Simulation summary

| compound | space group | system | theory | result |
|---|---|---|---|---|
| ordered Ga₀.₅Al₀.₅Se | P-6m2, #187 | (0001) in-plane biaxial strain of -2% | rev-vdW-DF2 | average electron effective mass 0.55 mₑ |
| AlSiO₃ | P-31m, #162 | - | r2SCAN | formation energy from the elements -2.94 eV atom⁻¹ |
| ScSmSi | I4/mmm, #139 | +2.4% biaxial (100) strain at constant perpendicular cell length | PBEsol | net spin moment 2.02 μ_B/atom |
| TaZrPb₂O₆ | Fm-3m, #225 | - | AM05 | mean density of states in a window of roughly ±0.2 eV centred on EF 0.415 states/eV per atom |